First-principles data

Au2In2SnSb (space group #115), Ge-for-Sb substitution, 1 in 4; PET-OMAD-S (machine-learned potential); substitutional energy: 0.10 eV